Calculated properties

At the r2SCAN ΔSCF level, a Te substitutional on Sb complexed with Ga on the Sb site (TeSb–GaSb) in GaSb-I (charge -1, atom: Sb with 4 Ga at 2.64 to 2.69 Å, 4.3 Å from the defect) (remark: such values missed their lab check, which had only other elements; one k-point can split like atoms by about 0.3 eV) shows a Sb 3d core-level shift (CLS) referenced to the ideal bulk crystal of -0.31 eV, an initial-state contribution to the Sb 3d core-level shift relative to the perfect crystal of -0.30 eV and a final-state relaxation contribution to the Sb 3d BE shift from the perfect-lattice value of -0.01 eV.

According to HSE06 ΔSCF on r2SCAN geometries, a Sb substitutional on Ge complexed with a Ga substitutional on Ge (SbGe–GaGe) in argutite (GeO<sub>2</sub>) (charge 0, atom: Sb with 6 O at 1.93 to 1.97 Å, part of the defect) (remark: such values missed their lab check, which had only other elements) has a ΔE<sub>B</sub>(Sb 3d) relative to Sb_Ge (q = +1) of -0.47 eV.